First-principles data

cubic molybdenum (space group Im-3m), freestanding (100) thin film (t = 0.63 nm), thickness: 4 atomic layers, top-side adsorbate: ordered H at 10.1 atoms/nm², temperature: 300 K, transport direction: [001]; DFT (r2SCAN) (remark: not checked against measurements); width-normalised ballistic conductance for a chemical potential shift of -0.2 eV: 9.29 G₀/nm; width-normalised ballistic conductance for a chemical potential shift of -0.1 eV: 9.36 G₀/nm; width-normalised ballistic conductance for a chemical potential shift of +0.1 eV: 7.81 G₀/nm; width-normalised ballistic conductance for a chemical potential shift of +0.2 eV: 7.08 G₀/nm
hexagonal osmium (space group P63/mmc), freestanding (10-10) thin film (t = 3.09 nm), 26 atomic planes, top and bottom Os-terminated and truncated 0.79 Å above the next plane, [0001] transport at 300 K; PBEsol + non-self-consistent spin-orbit coupling on rescaled r²SCAN geometries (remark: not checked against measurements; functionals differ widely on its moments); ballistic conductance per unit width: 36.2 G₀/nm; Sharvin conductance per unit area: 0.912 ×10¹⁵ S/m²; specific ballistic conductance (G/A) divided by its bulk value: 0.654; bulk-normalized conductivity (CRTA, same τ as bulk): 0.488
cubic gold (space group Fm-3m), freestanding (111) thin film (t = 2.38 nm), d = 10 ML, current parallel to [1-21], T = 300 K; DFT (r2SCAN) (remark: not checked against measurements); width-normalised ballistic conductance for a chemical potential shift of -0.2 eV: 24.9 G₀/nm; width-normalised ballistic conductance for a chemical potential shift of -0.1 eV: 25.3 G₀/nm; width-normalised ballistic conductance for a chemical potential shift of +0.1 eV: 26.1 G₀/nm; width-normalised ballistic conductance for a chemical potential shift of +0.2 eV: 26.4 G₀/nm
cubic ruthenium aluminide (space group Pm-3m), freestanding (100) thin film (t = 0.45 nm), conduction along [011] at 300 K, 3 layers of atoms, each face ending in aluminum; PBEsol on rescaled r²SCAN geometries (remark: not checked against measurements); ballistic conductance per unit width: 3.39 G₀/nm; Sharvin conductance per unit area: 0.589 ×10¹⁵ S/m²; specific ballistic conductance (G/A) divided by its bulk value: 0.430; bulk-normalized conductivity (CRTA, same τ as bulk): 0.348; G↑/(G↑ + G↓) in the ballistic limit (↑ = majority spin): 67 %
cubic scandium trialuminide (space group Pm-3m), freestanding (111) thin film (t = 1.42 nm), d = 6 ML, current parallel to [1-21], T = 300 K; RPBE on rescaled r²SCAN geometries (remark: not checked against measurements); ballistic conductance per unit width: 6.70 G₀/nm; Sharvin conductance per unit area: 0.362 ×10¹⁵ S/m²; specific ballistic conductance (G/A) divided by its bulk value: 0.651; bulk-normalized conductivity (CRTA, same τ as bulk): 0.387
cubic nickel monoaluminide (space group Pm-3m), freestanding (110) thin film (t = 0.61 nm), d = 3 ML, current parallel to [1-10], T = 300 K; RPBE on rescaled r²SCAN geometries (remark: not checked against measurements); width-normalised ballistic conductance for a chemical potential shift of -0.2 eV: 7.08 G₀/nm; width-normalised ballistic conductance for a chemical potential shift of -0.1 eV: 6.90 G₀/nm; width-normalised ballistic conductance for a chemical potential shift of +0.1 eV: 7.71 G₀/nm; width-normalised ballistic conductance for a chemical potential shift of +0.2 eV: 8.41 G₀/nm
cubic metallic rhodium (space group Fm-3m), freestanding (110) thin film (t = 2.29 nm), d = 17 ML, current parallel to [001], T = 300 K; PBEsol + non-self-consistent spin-orbit coupling on rescaled r²SCAN geometries (remark: not checked against measurements; functionals differ widely on its moments); ballistic conductance per unit width: 39.5 G₀/nm; Sharvin conductance per unit area: 1.35 ×10¹⁵ S/m²; specific ballistic conductance (G/A) divided by its bulk value: 0.574; bulk-normalized conductivity (CRTA, same τ as bulk): 0.326
CoSi (space group P213), free-standing 1.75 nm thick (100) film, 32 atomic layers, both faces Co/Si-terminated and cut 1.32 Å above the next Co/Si layer, 300 K, current along the more conductive in-plane <100> axis; RPBE on rescaled r²SCAN geometries (remark: not checked against measurements; functionals differ widely on its moments); ballistic conductance per unit width: 4.64 G₀/nm; Sharvin conductance per unit area: 0.202 ×10¹⁵ S/m²; specific ballistic conductance (G/A) divided by its bulk value: 2.68; bulk-normalized conductivity (CRTA, same τ as bulk): 2.37; G↑/(G↑ + G↓) in the ballistic limit (↑ = majority spin): 72 %
hexagonal tungsten carbide (space group P-6m2), freestanding (11-20) thin film (t = 0.44 nm), d = 3 ML, current parallel to [1-100], T = 300 K; RPBE on rescaled r²SCAN geometries (remark: not checked against measurements; functionals differ widely on its moments); width-normalised ballistic conductance for a chemical potential shift of -0.2 eV: 4.44 G₀/nm; width-normalised ballistic conductance for a chemical potential shift of -0.1 eV: 4.16 G₀/nm; width-normalised ballistic conductance for a chemical potential shift of +0.1 eV: 3.09 G₀/nm; width-normalised ballistic conductance for a chemical potential shift of +0.2 eV: 2.84 G₀/nm
cubic aluminum (space group Fm-3m), freestanding (111) thin film (t = 0.69 nm), thickness: 3 atomic layers, top-side adsorbate: ordered F at 7.3 atoms/nm², temperature: 300 K, transport direction: [1-21]; RPBE on rescaled r²SCAN geometries (remark: not checked against measurements; partly reconstructed from the ideal cut); width-normalised ballistic conductance for a chemical potential shift of -0.2 eV: 12.5 G₀/nm; width-normalised ballistic conductance for a chemical potential shift of -0.1 eV: 13.0 G₀/nm; width-normalised ballistic conductance for a chemical potential shift of +0.1 eV: 14.0 G₀/nm; width-normalised ballistic conductance for a chemical potential shift of +0.2 eV: 14.2 G₀/nm
cubic iridium (space group Fm-3m), freestanding (111) thin film (t = 1.78 nm), thickness: 8 atomic layers, top-side adsorbate: ordered H at 7.8 atoms/nm², temperature: 300 K, transport direction: [1-21]; DFT (r2SCAN) (remark: not checked against measurements); width-normalised ballistic conductance for a chemical potential shift of -0.2 eV: 34.9 G₀/nm; width-normalised ballistic conductance for a chemical potential shift of -0.1 eV: 34.4 G₀/nm; width-normalised ballistic conductance for a chemical potential shift of +0.1 eV: 32.6 G₀/nm; width-normalised ballistic conductance for a chemical potential shift of +0.2 eV: 34.6 G₀/nm
cubic nickel disilicide (space group Fm-3m), freestanding (111) thin film (t = 1.86 nm), 18 atomic layers thick, terminated on each side by Si 0.78 Å above the next Ni plane before relaxation, current in the [1-21] direction at 300 K; PBEsol on rescaled r²SCAN geometries (remark: not checked against measurements); width-normalised ballistic conductance for a chemical potential shift of -0.2 eV: 10.7 G₀/nm; width-normalised ballistic conductance for a chemical potential shift of -0.1 eV: 12.0 G₀/nm; width-normalised ballistic conductance for a chemical potential shift of +0.1 eV: 13.0 G₀/nm; width-normalised ballistic conductance for a chemical potential shift of +0.2 eV: 13.6 G₀/nm